Simulation summary

Crystal & Symmetry & Functional & Result \\
\hline
MoReS₃Se & P3m1, no. 156 & r2SCAN+rVV10 & density of electronic states g(E) within roughly 0.2 eV on either side of the Fermi level 0.367 states/eV per atom; DOS spin polarization near EF 61.65 %; largest single-site spin moment (m_max) 0.754 μ_B \\
AgTlSe2 & R3m & PBEsol & formation energy -0.12 eV/atom \\